First-principles data

With DFT-LDA, we obtain for triclinic Al3Ga5C2O8 (space group P1, no. 1) an average electron effective mass of 0.34 m_e.